Calculated properties

trigonal Hf2VSe6 in P-3m1
functional: rev-vdW-DF2
remark: doubtful
unit cell dimension a: 3.617 Å
cell length c: 18.26 Å
ρ_calc: 7.077 g/cm3
avg. NN distance rNN: 2.617 Å

CsLaZr2Se6 in P-6m2
functional: PBE
average DOS within approximately ±0.2 eV of the Fermi level: 0.282 states/eV per atom

cubic Zn2SSe in F-43m
functional: optB88-vdW
energy relative to the ordered R3m structure: 0.170 meV/atom

trigonal PtIrNi2Si2 in P3m1
functional: PET-OMat-S (machine-learned potential)
Voigt–Reuss–Hill shear modulus: 53.36 GPa
E_Hill: 144.6 GPa
stiffness matrix element C11: 303.6 GPa
stiffness matrix element C12: 169.0 GPa
stiffness matrix element C13: 127.2 GPa
stiffness matrix element C33: 162.0 GPa

hexagonal Au2CuSn3 in P63/mcm, (0001)-plane biaxial strain: +1%
functional: PBEsol
average DOS within approximately ±0.4 eV of the Fermi level: 0.359 states/eV per atom
energy difference ΔE with respect to the unstrained lattice: 1.971 meV/atom
mean biaxial stress (tension positive): 1.657 GPa

monoclinic ScInSi2O7 in C2/c
functional: r2SCAN+rVV10
hole effective mass (harmonic mean over directions): 2.721 m0

half-Heusler TiCoSb in F-43m, +1.2% biaxial strain in the (111) plane
functional: PBE
average volume per atom: 17.3 Å³/atom

trigonal In3GaSe4 in P3m1
functional: PBEsol+D3(BJ)
remark: doubtful: the gap is so narrow that the bands may be inverted
hole effective mass (harmonic mean over directions): 0.092 m0